HSE06 hybrid DFT predicts that the Y–vacancy complex (Y_Al–V_Al) in corundum (Al2O3) (charge 0, spin 1/2, about C1 symmetry, nucleus: Al with 6 O at 1.86 to 1.94 Å, 1.89 Å from the atom with the most spin) (remark: a lower, rearranged state exists; the isotropic part lacks core polarization) has a principal ²⁷Al hyperfine value (smallest in size) of -16.9 MHz, a principal ²⁷Al hyperfine value (middle in size) of -20.1 MHz and a principal ²⁷Al hyperfine value (largest in size) of -20.4 MHz.